First-principles data

Q: What does r2SCAN+rVV10 give for As2 Ba1 Hf1 (P63/mmc)?
A: The transparency bandwidth above the lowest plasmon energy is 0.11 eV, the width of the hyperbolic energy window is 0.00 eV, the C* (CIE L*C*h) is 9, the CIE 1976 lightness (L*) is 69, the a* (+ red, − green) is -1 and the b* value is 9.

Task: estimate the DFT (r2SCAN) result for Li1 Sn2 (P4/mmm).
Answer: transparency bandwidth above the lowest plasmon energy 0.00 eV, width of the hyperbolic energy window 0.12 eV, C* (CIE L*C*h) 1, CIE 1976 lightness (L*) 94, a* (+ red, − green) 1 and b* value 0.00

Task: estimate the r2SCAN+rVV10 result for Ir2 K1 Sb2 (I4/mmm).
Answer: transparency bandwidth above the lowest plasmon energy 0.00 eV, width of the hyperbolic energy window 0.00 eV, C* (CIE L*C*h) 8, CIE 1976 lightness (L*) 73, a* (+ red, − green) -2 and b* value 7

Task: estimate the DFT (r2SCAN) result for Dy4 S6 Ti1 (C2/m).
Answer: transparency bandwidth above the lowest plasmon energy 0.00 eV, width of the hyperbolic energy window 0.00 eV, C* (CIE L*C*h) 39, CIE 1976 lightness (L*) 54, a* (+ red, − green) 23 and b* value 31